Computed values

GGA-PBEsol predicts that Ba₂YNbO₆ [#225] (+1.5% biaxial strain in the (001) plane) (remark: doubtful) has an effective mass of electrons of 0.69 m0. GGA-PBEsol predicts that CdZnSSe [Pmm2] (at 0.5 GPa) has an effective mass of electrons of 0.10 m0. r²SCAN gives TiGeO₄ [#166] an effective mass of electrons of 3.39 m0. GGA-PBE predicts that Li₂BiAsF₁₂ [#2] has an effective mass of electrons of 2.01 m0.